## (001) CdHfF$_{6}$ surface (Fm-3m), 4.2 Å thick
rev-vdW-DF2 results
remark: doubtful: it includes the strain energy of another functional's geometry
surface energy: 0.38 J m⁻²

## (110) Sc$_{2}$ZnGa surface (Fm-3m), 9.3 Å thick
PET-OMAD-S (machine-learned potential) results
surface energy: 1.36 J m⁻²

## (010) ScBiS$_{2}$ surface (C2/c), 3.6 Å thick
AM05 results
remark: doubtful: it includes the strain energy of another functional's geometry
surface energy: 0.55 J m⁻²

## (101) Ba$_{4}$AgIn surface (P4/mmm), 7.9 Å thick
SOGGA results
remark: doubtful: it includes the strain energy of another functional's geometry
surface energy: 0.42 J m⁻²

## (110) Nb$_{2}$Co$_{2}$GaSb surface (I-42d), 6.1 Å thick
SevenNet-l3i5+D3(BJ) (machine-learned potential) results
surface energy: 2.16 J m⁻²

## (010) Sm$_{2}$OS$_{2}$ surface (P2$_{1}$/c), 3.5 Å thick
DFT (PBEsol) results
surface energy: 0.66 J m⁻²

## (010) InBiS$_{2}$ surface (C2/m), 5.6 Å thick
r²SCAN+SOC results
remark: doubtful: it includes the strain energy of another functional's geometry
surface energy: 0.35 J m⁻²

## (010) NaHgSe surface (C2/m), 10.7 Å thick
HSE06 hybrid DFT results
surface energy: 0.19 J m⁻²